{"compound": "monoclinic Ni5AgCo2", "space_group": "P2, No. 3", "system": "+0.75% biaxial strain in the (001) plane", "method": "DFT (r2SCAN)", "net moment [μB per atom]": 0.89}
{"compound": "Ag2Mn2TiSe6", "space_group": "P-31m", "method": "hybrid DFT (HSE06)", "net moment [μB per atom]": 0.73}
{"compound": "orthorhombic MnSr2CdO5", "space_group": "Immm, No. 71", "method": "LAK", "remark": "not the ground state", "net moment [μB per atom]": 0.33}
{"compound": "L21 SnCo2Mn", "expt.": "saturation moment per atom 1.27 μB", "method": "DFT-LDA", "net moment [μB per atom]": 1.25}
{"compound": "Cs2FeBrF6", "space_group": "I4/mmm", "system": "spins alternating (110) planes", "method": "DFT (PBEsol)", "net moment [μB per atom]": 0.00}
{"compound": "monoclinic Ni2Pt3Co2", "space_group": "Cm, No. 8", "method": "optPBE-vdW", "net moment [μB per atom]": 0.83}
{"compound": "hexagonal FeO", "space_group": "P6_3mc, No. 186", "system": "on the lattice of CoO", "method": "DFT (r2SCAN)", "net moment [μB per atom]": 2.00}
{"compound": "β-O", "method": "PBEsol+D3(BJ)", "net moment [μB per atom]": 1.00}